Formula  Space group  Functional  V/N [A^3/atom]
Mg5Cu3  Cmmm  DFT-r2SCAN  17